{"formula": "YAlSi", "sg": "Cmcm", "xc": "r2SCAN meta-GGA", "formation energy [eV/atom]": -0.67}
{"formula": "K2CdO2", "sg": "Pbcn, no. 60", "xc": "r2SCAN meta-GGA", "formation energy [eV/atom]": -1.30}
{"formula": "Cd3SnTe", "sg": "R3m, no. 160", "xc": "r²SCAN+rVV10", "formation energy [eV/atom]": -0.08}
{"formula": "NaLuHg2O4", "sg": "P2/c, no. 13", "xc": "r2SCAN meta-GGA", "formation energy [eV/atom]": -1.76}
{"formula": "RbGe3As3", "sg": "Pnma, no. 62", "xc": "r²SCAN+rVV10", "formation energy [eV/atom]": -0.26}
{"formula": "BaHgO2", "sg": "P6322", "xc": "r2SCAN meta-GGA", "formation energy [eV/atom]": -1.73}
{"formula": "LiRaF3", "sg": "Pm-3m, no. 221", "xc": "r²SCAN+rVV10", "formation energy [eV/atom]": -3.79}
{"formula": "HgCd2", "sg": "I4/mmm, no. 139", "xc": "r²SCAN+rVV10", "formation energy [eV/atom]": -0.01}
{"formula": "Y3Pt", "sg": "Pnma, no. 62", "xc": "r2SCAN meta-GGA", "formation energy [eV/atom]": -0.76}
{"formula": "TaVP", "sg": "Pnma, no. 62", "xc": "DFT (PBEsol)", "formation energy [eV/atom]": -0.92}
{"formula": "Ba2IrB", "sg": "P21/c", "xc": "DFT (PBE)", "formation energy [eV/atom]": -0.27}
{"formula": "Na2SrTa2O7", "sg": "I4/mmm, no. 139", "xc": "r2SCAN meta-GGA", "formation energy [eV/atom]": -2.96}
{"formula": "Hg3ZnSCl6", "sg": "R3, no. 146", "xc": "r2SCAN meta-GGA", "formation energy [eV/atom]": -0.80}
{"formula": "TaNbS6", "sg": "Pm", "xc": "r2SCAN meta-GGA", "formation energy [eV/atom]": -0.89}
{"formula": "Zn2SeCl2", "sg": "P-4m2, no. 115", "xc": "r²SCAN+rVV10", "formation energy [eV/atom]": -1.17}
{"formula": "SrPd3", "sg": "Pm-3m, no. 221", "xc": "r2SCAN meta-GGA", "formation energy [eV/atom]": -0.37}